First-principles data

missing O atom near the interface of noncrystalline SiO2 with the β-Ga2O3(-201) surface, 6.1 Å into the β-Ga2O3 from interface 1, total charge 0, reaction: the O vacancy + H2 → 2 H on its cations by r2SCAN + harmonic transition-state theory (remark: one path at one site in one model; the H2 is bound to the site; only H's modes are counted, with one too many at the saddle; no tunnelling; not checked against measurements) → hydrogen/deuterium rate ratio of the back reaction at 125 °C 1.0, hydrogen/deuterium rate ratio of the back reaction at 400 °C 0.9
Si3≡Si• dangling bond near the HfO2/Si(001) interface, 0.7 Å into the Si from interface 2, the lower (001) face of Si against HfO2, total charge 0, reaction: Si• + HF → Si-F + H by r2SCAN + harmonic transition-state theory (remark: one path at one site in one model; the released atom ends up bonded, not free; more than one step, with one saddle converged; a carrier stays in the bands, so the reacting atoms have another charge; only H's modes are counted; no tunnelling; not checked against measurements) → hydrogen/deuterium rate ratio of the back reaction at 125 °C 2.1, hydrogen/deuterium rate ratio of the back reaction at 400 °C 1.7
oxygen vacancy near the SiO2/Si(001) interface, 0.1 Å into the Si from interface 1, total charge +1, reaction: Si-H-Si → Si-Si + H on a nearby anion by r2SCAN + harmonic transition-state theory (remark: one path at one site in one model; more than one step, with one saddle converged; the products have a lower arrangement; only H's modes are counted; no tunnelling; not checked against measurements) → hydrogen/deuterium rate ratio of the back reaction at 125 °C 5.8, hydrogen/deuterium rate ratio of the back reaction at 400 °C 2.9
regular Si-Si bond near the SiO2/Si0.75Ge0.25(001) interface with Si0.75Ge0.25 strained to Si, 1.5 Å into the Si0.75Ge0.25 from interface 1, total charge 0, reaction: Si-Si + HF → Si-F + H-Si by r2SCAN + harmonic transition-state theory (remark: one path at one site in one model; only H's modes are counted; no tunnelling; not checked against measurements) → hydrogen/deuterium rate ratio of the back reaction at 125 °C 2.4, hydrogen/deuterium rate ratio of the back reaction at 400 °C 1.8
In DB (neighbors: 2 P, 1 O) near the Al2O3/InP(001) interface (In-terminated InP), 0.4 Å into the InP from interface 2, the lower cation-terminated (001) face of InP against Al2O3, total charge 0, reaction: In-H → H in one of that atom's back bonds by r2SCAN + harmonic transition-state theory (remark: one path at one site in one model; the bonds that change differ from those named; the products have a lower arrangement; only H's modes are counted; no tunnelling; not checked against measurements) → hydrogen/deuterium rate ratio of the back reaction at 125 °C 2.4, hydrogen/deuterium rate ratio of the back reaction at 400 °C 1.8
threefold-coordinated Si atom with one dangling bond and three C neighbours, near the interface between SiO2 and 4H-SiC(1-100), 0.2 Å into the 4H-SiC from interface 1, total charge 0, reaction: Si• + HF → Si-F + H by r2SCAN + harmonic transition-state theory (remark: one path at one site in one model; the released atom ends up bonded, not free; a higher saddle may be missing; the products have a lower arrangement; only H's modes are counted, with one too many at the saddle; no tunnelling; not checked against measurements) → hydrogen/deuterium rate ratio of the back reaction at 125 °C 1.2, hydrogen/deuterium rate ratio of the back reaction at 400 °C 1.1
Si DB (back-bond neighbors: 1 Ge, 1 O, 1 Si) near the SiO2/strained Si0.5Ge0.5(001) interface (in-plane lattice constant of Si), 0.7 Å into the Si0.5Ge0.5 from interface 2, total charge -1, reaction: Si-H + H in a bond of the channel → bare Si + H2 by r2SCAN + harmonic transition-state theory (remark: one path at one site in one model; the bonds that change differ from those named; the products have a lower arrangement; only H's modes are counted, with one too many at the saddle; no tunnelling; the same calculation in HSE06 missed its lab check) → hydrogen/deuterium rate ratio of the back reaction at 125 °C 2.0, hydrogen/deuterium rate ratio of the back reaction at 400 °C 1.6